DFT results

Within r²SCAN, hexagonal VRuRh (space group P6₃/mmc, hexagonal) is found to have an optical reflectivity R at 450 nm of 70 %, an optical reflectivity R at 550 nm of 69 %, an optical reflectivity R at 633 nm of 71 % and an optical reflectivity R at 650 nm of 70 %.